Task: estimate the PBE result for the (11-20) surface plane of AlB2P2Sb (space group No. 156) (3.6 Å thick film).
Answer: ionisation energy 5.3 eV

Q: What does LDA give for substitutional tungsten on the tantalum site in TaLaBa2O6 (space group No. 148) (sublattice concentration 1/4) (remark: doubtful)?
A: The net spin magnetization integrated over the cell is 0.472 Bohr magnetons and the maximum spin magnetic moment on a single atom is 0.129 Bohr magnetons.

Task: estimate the PBE result for GaAl5P3As3 (space group No. 157).
Answer: compression modulus 73 GPa

Measurements on NbLiO3 (R3c) find a C44 of 60 GPa (single crystal, constant field), a Poisson's ratio of 0.25, a longitudinal speed of sound of 6570 m/s, a transverse speed of sound of 3.57 km/s and a Debye temperature of 572.2 K (298 K, from elastic constants, Hill average from single-crystal elastic constants, ultrasonic pulse).
Q: What does PET-OMat-S (machine-learned potential) give for rhombohedral NbLiO3 (space group No. 161)?
A: The single-crystal elastic constant C44 is 44.91 GPa, the Poisson's ratio (Voigt–Reuss–Hill average) is 0.281, the longitudinal wave velocity of the polycrystalline aggregate is 6.303 km s⁻¹, the vt (polycrystal) is 3.478 km s⁻¹ and the ΘD (elastic) is 518.1 K.

Task: estimate the PBEsol result for the (010) surface plane of Ni3CoSi2 (space group No. 11) (3.7 Å thick film).
Answer: mean distance to the closest neighbouring atom 2.310 angstrom, slab thickness d between the centres of the outermost atoms 2.307 angstrom and separation of the closest pair of atoms 2.275 angstrom

Task: estimate the SCAN result for the (001) surface plane of MgGeO2 (space group No. 62) (5.0 Å thick film).
Answer: electron affinity χ 2.9 eV

Task: estimate the LDA result for a neutral selenium vacancy in VWS3Se (space group No. 156) (supercell of 24 atoms).
Answer: electronic density of states near the Fermi level (within about 0.4 eV) 0.476 states/eV per atom, electron spin polarization in an energy window around EF -6.55 %, net spin magnetization integrated over the cell 1.13 Bohr magnetons and maximum spin magnetic moment on a single atom 0.252 Bohr magnetons

Q: What does PBE give for the (11-20) surface of Cd5S3Se2 (space group R3m) (6.4 Å film)?
A: The ionisation energy is 5.8 eV.

Task: estimate the PBEsol result for substitutional phosphorus on the arsenic site (4-fold site) in GaInNAs (space group No. 156) (sublattice concentration 1/8).
Answer: electronic density of states near the Fermi level (within about 0.4 eV) 0.115 states/eV per atom

Task: estimate the HSE06@PBE result for Cd2AgCCl (space group No. 6).
Answer: theoretical max. energy gap near EF 1.711 eV and theoretical electronic gap between occupied and empty levels 1.711 eV

Q: What does HSE06@PBE give for a sheet of GaS (space group No. 166) (2-layer-thick film)?
A: The electron affinity χ is 3.5 eV.

Task: estimate the PBE result for Ga substituting for Si in Zn2SiO4 (space group I-42d) (1 in 4).
Answer: net spin magnetization integrated over the cell 0.999 Bohr magnetons and maximum spin magnetic moment on a single atom 0.116 Bohr magnetons